Computed values

Task: estimate the N12 result for monoclinic CdPbBr2I2 (C2/m) (remark: doubtful).
Answer: relative permittivity εr (electronic contribution, averaged over directions) 4.752 and isotropically averaged refractive index n(λ → ∞) 2.180

Task: estimate the PBEsol result for cubic CsFr3At4 (Im-3m).
Answer: relative permittivity εr (electronic contribution, averaged over directions) 4.015, isotropically averaged refractive index n(λ → ∞) 2.004 and signed birefringence (nε − nω) 0.000

Task: estimate the PBEsol result for tetragonal OsLiCsO4 (I-4) (remark: doubtful).
Answer: relative permittivity εr (electronic contribution, averaged over directions) 2.981 and isotropically averaged refractive index n(λ → ∞) 1.727

Task: estimate the r2SCAN result for Lu4S4TeSe (C2/m).
Answer: relative permittivity εr (electronic contribution, averaged over directions) 6.186 and isotropically averaged refractive index n(λ → ∞) 2.487

Q: What does PBEsol give for monoclinic In2CsFrS4 (C2)?
A: The relative permittivity εr (electronic contribution, averaged over directions) is 4.037 and the isotropically averaged refractive index n(λ → ∞) is 2.009.

Q: What does PBEsol give for monoclinic AcLaLi4K2As4 (C2/m) (+0.5% biaxial strain in the (001) plane) (remark: doubtful)?
A: The relative permittivity εr (electronic contribution, averaged over directions) is 9.373 and the isotropically averaged refractive index n(λ → ∞) is 3.062.

Task: estimate the r2SCAN result for monoclinic NbLuO4 (P2/c).
Answer: relative permittivity εr (electronic contribution, averaged over directions) 4.693 and isotropically averaged refractive index n(λ → ∞) 2.166

In the lab, unstrained Ge (Fd-3m) shows an electronic permittivity of 16 (square of refractive index). In the lab, unstrained Ge (amorphous) shows a refractive index of 4 (long-wavelength limit).
Task: estimate the PBEsol result for Ge-III (-1.5% biaxial strain in the (001) plane) (remark: doubtful).
Answer: relative permittivity εr (electronic contribution, averaged over directions) 35.83 and isotropically averaged refractive index n(λ → ∞) 5.986

Q: What does PBEsol give for monoclinic Sc2Se3 (C2/m) (remark: doubtful)?
A: The relative permittivity εr (electronic contribution, averaged over directions) is 10.53 and the isotropically averaged refractive index n(λ → ∞) is 3.245.

Task: estimate the PBEsol result for In2GaAl3N6 (P3m1) (remark: doubtful).
Answer: relative permittivity εr (electronic contribution, averaged over directions) 6.108, average lattice thermal conductivity at 300 K 66.07 W/mK, lattice thermal conductivity perpendicular to the c axis at 300 K 86.57 W/mK, κL,c(300 K) 25.08 W/mK, directionally averaged lattice thermal conductivity at 300 K without isotope scattering 68.41 W/mK and isotropically averaged refractive index n(λ → ∞) 2.471

Q: What does EV93 give for Mg2AsSbO6 (R-3)?
A: The relative permittivity εr (electronic contribution, averaged over directions) is 4.868, the isotropically averaged refractive index n(λ → ∞) is 2.206 and the signed birefringence (nε − nω) is 0.210.

Task: estimate the r2SCAN+D3(BJ) result for monoclinic ordered Mg0.2Cd0.8Te0.4S0.6 (Cm) (remark: doubtful).
Answer: relative permittivity εr (electronic contribution, averaged over directions) 5.897 and isotropically averaged refractive index n(λ → ∞) 2.428

Q: What does r2SCAN+D3(BJ)-ATM give for tetragonal SnC (P4_2/mnm) (+1% uniaxial strain along [001]) (remark: doubtful)?
A: The relative permittivity εr (electronic contribution, averaged over directions) is 8.877 and the isotropically averaged refractive index n(λ → ∞) is 2.979.

Q: What does r2SCAN give for monoclinic ordered MgGeAs0.5P1.5 (C2)?
A: The relative permittivity εr (electronic contribution, averaged over directions) is 8.763 and the isotropically averaged refractive index n(λ → ∞) is 2.960.

Q: What does r2SCAN give for triclinic AlLuIn2Se2S4 (P1)?
A: The relative permittivity εr (electronic contribution, averaged over directions) is 7.628 and the isotropically averaged refractive index n(λ → ∞) is 2.762.

Q: What does r2SCAN give for Cd2SrWO6 (C2/m)?
A: The relative permittivity εr (electronic contribution, averaged over directions) is 4.852 and the isotropically averaged refractive index n(λ → ∞) is 2.203.

Task: estimate the r2SCAN+D3(BJ)-ATM result for monoclinic Sc7YSr4O16 (Pm).
Answer: relative permittivity εr (electronic contribution, averaged over directions) 4.145 and isotropically averaged refractive index n(λ → ∞) 2.036

Task: estimate the PBEsol result for Mg2Si2PSbAs2 (C2) (+3% biaxial strain in the (001) plane, other dimensions held) (remark: doubtful).
Answer: relative permittivity εr (electronic contribution, averaged over directions) 11.35 and isotropically averaged refractive index n(λ → ∞) 3.370

Q: What does r2SCAN give for monoclinic InKCs2Br3Cl (Pm)?
A: The relative permittivity εr (electronic contribution, averaged over directions) is 2.914 and the isotropically averaged refractive index n(λ → ∞) is 1.707.

Q: What does PBEsol give for MgZn4SeTe4 (Imm2) (on the lattice of CdZn4SeTe4) (remark: doubtful)?
A: The relative permittivity εr (electronic contribution, averaged over directions) is 8.025 and the isotropically averaged refractive index n(λ → ∞) is 2.833.

Task: estimate the AK13 result for rhombohedral AlCdAsS (R3m).
Answer: relative permittivity εr (electronic contribution, averaged over directions) 5.982 and isotropically averaged refractive index n(λ → ∞) 2.446

Q: What does r2SCAN+D3(BJ) give for MgIn2Se3S (P1)?
A: The relative permittivity εr (electronic contribution, averaged over directions) is 5.596 and the isotropically averaged refractive index n(λ → ∞) is 2.365.

Task: estimate the PBEsol result for Ti4Ir3RhSb4 (P-43m) (remark: doubtful).
Answer: relative permittivity εr (electronic contribution, averaged over directions) 18.11 and isotropically averaged refractive index n(λ → ∞) 4.255

Q: What does r2SCAN give for monoclinic AlAgSiTe2Se2 (C2)?
A: The relative permittivity εr (electronic contribution, averaged over directions) is 7.230 and the isotropically averaged refractive index n(λ → ∞) is 2.689.

Task: estimate the r2SCAN result for orthorhombic Ba4P2O (Cmce) (-0.5% biaxial strain in the (001) plane) (remark: doubtful).
Answer: relative permittivity εr (electronic contribution, averaged over directions) 7.007 and isotropically averaged refractive index n(λ → ∞) 2.647

Q: What does r2SCAN give for ZnCd3P8 (P1)?
A: The relative permittivity εr (electronic contribution, averaged over directions) is 8.862 and the isotropically averaged refractive index n(λ → ∞) is 2.977.

Task: estimate the r2SCAN result for tetragonal Cd2ZnBeS4 (P-42m).
Answer: relative permittivity εr (electronic contribution, averaged over directions) 5.410, isotropically averaged refractive index n(λ → ∞) 2.326 and signed birefringence (nε − nω) 0.041

Measurements on PbCsI3 (phase not stated) find a refractive index of 2.46 (at 435 nm).
Q: What does SG4 give for orthorhombic PbCsI3 (Cmcm) (remark: doubtful)?
A: The relative permittivity εr (electronic contribution, averaged over directions) is 4.949 and the isotropically averaged refractive index n(λ → ∞) is 2.225.

Q: What does PBEsol give for triclinic MgCaLi2Br5Cl (P1)?
A: The relative permittivity εr (electronic contribution, averaged over directions) is 3.438 and the isotropically averaged refractive index n(λ → ∞) is 1.854.

Q: What does EV93 give for TaPtAl (F-43m) (remark: doubtful)?
A: The relative permittivity εr (electronic contribution, averaged over directions) is 21.44 and the isotropically averaged refractive index n(λ → ∞) is 4.630.

Q: What does r2SCAN+D3(BJ)-ATM give for triclinic InLiNa2Br2Cl4 (P1) (-0.8% uniaxial strain along [100])?
A: The relative permittivity εr (electronic contribution, averaged over directions) is 2.732 and the isotropically averaged refractive index n(λ → ∞) is 1.653.

Task: estimate the PBEsol result for orthorhombic Sn2SiC3 (Imm2).
Answer: relative permittivity εr (electronic contribution, averaged over directions) 8.897, average lattice thermal conductivity at 300 K 95.21 W/mK, directionally averaged lattice thermal conductivity at 300 K without isotope scattering 150.3 W/mK and isotropically averaged refractive index n(λ → ∞) 2.983